At the DD-PBE0 on HSE06 geometries level, Sn on Ga's site next to a vacancy of Ga in wurtzite GaN (P63mc) (charge -1, spin 1/2, about C1 symmetry, nucleus: Ga with 4 N at 1.92 to 1.96 Å, 1.92 Å from the atom with the most spin, the higher in isotropic coupling's size of 2 such) shows a ⁶⁹Ga quadrupole coupling constant of 12.2 MHz and a Voronoi spin population of the atom of -0.004 electrons.
At the PBEsol on HSE06 geometries level, the (V<sub>Ga</sub>–V<sub>O</sub>) defect complex in monoclinic IGZO (#10) (Ga and Zn ordered in rows, charge 0, spin 1/2, on the O site with 2 Ga and 2 Zn at a mean 1.99 Å, about C1 symmetry, nucleus: Ga with 5 O at 1.87 to 2.17 Å, 1.88 Å from the atom with the most spin) (remark: the sign means little, as η is near 1) shows a ⁶⁹Ga quadrupole coupling constant of 7.22 MHz.
According to r²SCAN on HSE06 geometries, the (Si<sub>Ga</sub>–V<sub>Ga</sub>) defect complex in monoclinic gallia (charge -1, spin 1/2, on the Ga site with 4 O at a mean 1.84 Å and the Ga site with 4 O at a mean 1.84 Å, about Cs symmetry, nucleus: Ga with 6 O at 1.91 to 2.12 Å, 2.01 Å from the atom with the most spin) (remark: this charge is never the stable one) has a ⁶⁹Ga quadrupole coupling constant of 11.7 MHz and a Voronoi spin population of the atom of -0.007 electrons.